crystal; space group; functional; ΔH_mix relative to KNbO3 (R-3) and KTaO3 (R-3) [meV/atom]
K2TaNbO6; R3; optB88-vdW; 1.382